Simulation summary

With PET-OMat-S (machine-learned potential), we obtain for HfTaNbC3 (Imm2) an E_form of -0.75 eV atom⁻¹.
With LDA, we obtain for Na8Tl2ClF7Br2 (Pm) (remark: doubtful: it includes the strain energy of another functional's geometry) an E_form of -2.25 eV atom⁻¹.
With SevenNet-0 (machine-learned potential), we obtain for Ba4Hf2OS11Zr2 (No. 139) an E_form of -1.95 eV atom⁻¹.
With GGA-PBE, we obtain for ordered LuScAs1.5P0.5 (No. 139) an E_form of -1.42 eV atom⁻¹.